## the reaction RuF5* + H* → RuF4* + HF* on Ru(0001) precovered with 11.8 H per nm², 1.02 nm² cell
r2SCAN+rVV10//rev-vdW-DF2 results
remark: the same calculation in rev-vdW-DF2 missed its lab check on clean surfaces' barriers; only an estimate, as no saddle converged; the clean surface's value is doubtful
energy of the transition state less that on the clean surface, both relative to the gas: 1.76 eV

## the reaction SiH3Cl* → SiH2Cl* + H* on Si-terminated NbSi2(10-12) precovered with 13.7 Si per nm², 1.53 nm² cell
optB88-vdW//rev-vdW-DF2 results
remark: the same calculation in rev-vdW-DF2 missed its lab check on clean surfaces' barriers; the layer has a lower arrangement that the search missed; it binds differently on the clean surface
energy of the transition state less that on the clean surface, both relative to the gas: 1.00 eV

## the reaction HCOOH* → HCO* + OH* on Ir(111) precovered with 1.9 (EtCp) per nm², 1.61 nm² cell
r2SCAN+rVV10//rev-vdW-DF2 results
remark: the same calculation in rev-vdW-DF2 missed its lab check on clean surfaces' barriers; it binds differently on the clean surface; the clean surface's cell may differ in width
energy of the transition state less that on the clean surface, both relative to the gas: 0.06 eV

## dissociation of adsorbed (CH3)2NNH2 to adsorbed N(CH3)2 and NH2 on the Mo(110) surface with NH preadsorbed at a coverage of 10.7 nm⁻², in-plane cell area 1.12 nm²
rev-vdW-DF2 results
remark: this method missed its lab check on clean surfaces' barriers; it binds differently on the clean surface; further bonds break past the saddle
energy of the transition state less that on the clean surface, both relative to the gas: 1.55 eV

## Si2Cl6* dissociation to SiCl2SiCl3* + Cl* on the (111) face of Si-terminated CoSi2 carrying 1.3 ⁱPr-amd per nm², 1.49 nm² cell, iPr-amd: N,N'-diisopropylacetamidinate
rev-vdW-DF2 results
remark: this method missed its lab check on clean surfaces' barriers; the clean surface's cell may differ in width
energy of the transition state less that on the clean surface, both relative to the gas: -0.27 eV

## reaction Rh(acac)(cod)* → Rh(cyclo[CH2CH2CHCHCH2CHCHCH])(acac)* + H* on Rh(211) precovered with 7.9 O per nm², 1.78 nm² cell, acac: acetylacetonate, cod: 1,5-cyclooctadiene
optB88-vdW//rev-vdW-DF2 results
remark: the same calculation in rev-vdW-DF2 missed its lab check on clean surfaces' barriers; the barrier may be too high, as the path starts above the reactants' lowest state; the surface itself rearranges; the clean surface was searched harder than the layer; it binds differently on the clean surface
energy of the transition state less that on the clean surface, both relative to the gas: 2.12 eV

## reaction Ti(N(CH3)2)3(Cp)* → Ti(N(CH3)2)3* + (Cp)* on Si-terminated C54-TiSi2(111) precovered with 2.8 (Cp) per nm², in-plane cell area 1.82 nm²
optB88-vdW//rev-vdW-DF2 results
remark: the same calculation in rev-vdW-DF2 missed its lab check on clean surfaces' barriers; it binds differently on the clean surface
energy of the transition state less that on the clean surface, both relative to the gas: 1.83 eV

## the reaction TaI2* → TaI* + I* on Al-terminated Al3Ta(110) precovered with 9.3 C per nm², 1.4 nm² cell
r2SCAN+rVV10//rev-vdW-DF2 results
remark: the same calculation in rev-vdW-DF2 missed its lab check on clean surfaces' barriers; the layer has a lower arrangement that the search missed; the surface itself rearranges; counts from the reactant's rearranged layer; the top may be too high, as its layer is in a higher form than the reactant's; the search may have missed a lower arrangement of the layer; may include a further rebuilding of the surface
energy of the transition state less that on the clean surface, both relative to the gas: -2.27 eV

## decomposition of Si3H8* to SiH3SiH2SiH2* + H* over silicon-terminated NiSi2(111) with preadsorbed nickel (15.6 atoms/nm²), in-plane cell area 1.15 nm²
rev-vdW-DF2 results
remark: this method missed its lab check on clean surfaces' barriers; it binds differently on the clean surface
energy of the transition state less that on the clean surface, both relative to the gas: -3.27 eV

## SiH3CH3* → CH3* + SiH3* on the (111) face of NiSi, Ni/Si-terminated, with 1.9 acac nm⁻² preadsorbed, 1.54 nm² cell, acac: acetylacetonate
optB88-vdW//rev-vdW-DF2 results
remark: the same calculation in rev-vdW-DF2 missed its lab check on clean surfaces' barriers; the clean surface was searched harder than the layer; only an estimate, as no saddle converged; the clean surface's cell may differ in width; it binds differently on the clean surface
energy of the transition state less that on the clean surface, both relative to the gas: 0.11 eV

## the reaction Ni(Me-amd)2* → Ni(CH3NC(CH3)NCH2)(Me-amd)* + H* on Al/Ni-terminated NiAl(110) precovered with 12.2 Al per nm², 1.64 nm² cell, Me-amd: N,N'-dimethylacetamidinate
rev-vdW-DF2 results
remark: this method missed its lab check on clean surfaces' barriers; the surface itself rearranges; the clean surface was searched harder than the layer; it binds differently on the clean surface
energy of the transition state less that on the clean surface, both relative to the gas: -0.84 eV

## SiHCl3* → SiCl3* + H* step on RhSi(011) with Si termination, MnP prototype, axes b < a < c, and 7.6 Cl per nm² preadsorbed, in-plane cell area 1.58 nm²
rev-vdW-DF2 results
remark: this method missed its lab check on clean surfaces' barriers; the layer rearranges into a higher form than its reference, and a lower one may exist; it binds differently on the clean surface
energy of the transition state less that on the clean surface, both relative to the gas: 1.10 eV

## Al(CH3)3* → Al(CH3)2* + CH3* on I-precovered (5.2 nm⁻²) Al/Sc-terminated Al3Sc(111), in-plane cell area 1.16 nm²
optB88-vdW//rev-vdW-DF2 results
remark: the same calculation in rev-vdW-DF2 missed its lab check on clean surfaces' barriers; the layer rearranges into a higher form than its reference, and a lower one may exist; it binds differently on the clean surface
energy of the transition state less that on the clean surface, both relative to the gas: 0.75 eV

## reaction Ti(CH3NCH2)(N(CH3)2)* → Ti(N(CH3)2)* + CH3NCH2* on Al-terminated Al3Ti(110) precovered with 8.6 C per nm², in-plane cell area 1.4 nm²
r2SCAN+rVV10//rev-vdW-DF2 results
remark: the same calculation in rev-vdW-DF2 missed its lab check on clean surfaces' barriers; the layer has a lower arrangement that the search missed; the barrier may be too high, as the path starts above the reactants' lowest state; the surface itself rearranges; may include a further rebuilding of the surface
energy of the transition state less that on the clean surface, both relative to the gas: -1.50 eV

## the reaction SiH3N(CH3)2* → SiH2N(CH3)2* + H* on Si-terminated Mo3Si(110) precovered with 8.9 Cl per nm², 1.35 nm² cell
r2SCAN+rVV10//rev-vdW-DF2 results
remark: the same calculation in rev-vdW-DF2 missed its lab check on clean surfaces' barriers; the layer rearranges into a higher form than its reference, and a lower one may exist; it binds differently on the clean surface
energy of the transition state less that on the clean surface, both relative to the gas: 3.47 eV

## surface reaction AlCl3* → AlCl2* + Cl* on CoAl (110), Al/Co-terminated, carrying 6.6 Cl per nm² beforehand, in-plane cell area 0.91 nm²
RPBE//rev-vdW-DF2 results
remark: the saddle has no imaginary mode on a rigid slab; the layer rearranges into a higher form than its reference, and a lower one may exist
energy of the transition state less that on the clean surface, both relative to the gas: 1.75 eV